Computed values

[r²SCAN] Nb2W3Mo4 [P-3m1], (0001) surface, 16.6 Å film: mean density of states in a window of roughly ±0.2 eV centred on EF = 0.601 states/eV per atom
[r²SCAN] NiAu4Sn10 [R-3m, #166], (10-11)-oriented surface, film thickness 7.9 Å: mean density of states in a window of roughly ±0.2 eV centred on EF = 0.430 states/eV per atom
[PBEsol+DMFT] La4Ni3O8 [Fmmm], Ir substituting for Ni (site 1 of 2), 1 in 6: largest long-lived d-shell local moment in the paramagnetic state = 0.880 μB, highest instantaneous on-site magnetic moment of the d electrons = 1.054 μB
[r²SCAN] Mg2Ni3B [R-3m, #166], neutral Ni on the Mg site, 24-atom host supercell: mean outward displacement of first-shell atoms from the defect site = -0.052 angstrom, largest displacement magnitude among host-lattice atoms = 0.105 angstrom